HSE06 run on AlPt12Mo3 (P4/mmm, no. 123), lattice fixed to that of Cr3Pt12Al finished: DOS within ~0.4 eV of EF = 0.473 states/eV per atom, near-EF spin polarization = 53.42 %, maximum spin magnetic moment on a single atom = 1.863 μB
LDA run on SnMg3Ge5P6 (Cm, no. 8) finished: DOS within ~0.4 eV of EF = 0.241 states/eV per atom
optB88-vdW run on Ga8CoLa2 (P4/mmm, no. 123), [100] axis strained uniaxially by -2% finished: DOS within ~0.4 eV of EF = 0.422 states/eV per atom
HSE06+D3(BJ) run on TaHf3S2Te5Se (Pm, no. 6), (010)-plane biaxial strain: +3% finished: DOS within ~0.4 eV of EF = 0.297 states/eV per atom, energy relative to the unstrained structure = 12.02 meV per atom, average in-plane normal stress (+ tensile, − compressive) = 2.354 GPa
HSE06 run on defect pyrochlore lead metastannate, pressurized to 6 GPa finished: DOS within ~0.4 eV of EF = 0.341 states/eV per atom
rev-vdW-DF2 run on Ti3VS3Se5 (P3m1) finished: DOS within ~0.4 eV of EF = 0.496 states/eV per atom, near-EF spin polarization = -10.24 %, maximum spin magnetic moment on a single atom = 0.717 μB
HISS run on Co2TiHfB6 (C2/m, no. 12), pressurized to 10 GPa finished: DOS within ~0.4 eV of EF = 0.118 states/eV per atom
PBEsol run on SrLa3Mg4 (I4/mmm) finished: DOS within ~0.4 eV of EF = 1.028 states/eV per atom, ΔE vs. P4/mmm order = -4.775 meV per atom
r2SCAN run on PtDySb (I-4m2, no. 119), pressurized to 6 GPa finished: DOS within ~0.4 eV of EF = 1.157 states/eV per atom, maximum spin magnetic moment on a single atom = 4.720 μB
PBEsol run on Al6CuCoPt4 (I4/mmm, no. 139), +1% equibiaxial strain in (001), other strain components zero finished: DOS within ~0.4 eV of EF = 0.364 states/eV per atom, energy relative to the unstrained structure = 3.066 meV per atom, average in-plane normal stress (+ tensile, − compressive) = 3.611 GPa
rev-vdW-DF2 run on VTaSnS6 (P-31c, no. 163) finished: DOS within ~0.4 eV of EF = 0.480 states/eV per atom, near-EF spin polarization = 51.19 %, maximum spin magnetic moment on a single atom = 1.080 μB, ΔE vs. P312 order = 0.939 meV per atom
rev-vdW-DF2 run on Al5GaN5Sb (P3m1, no. 156), (0001)-plane biaxial strain: +0.75% finished: DOS within ~0.4 eV of EF = 0.103 states/eV per atom, energy relative to the unstrained structure = 1.559 meV per atom, average in-plane normal stress (+ tensile, − compressive) = 2.556 GPa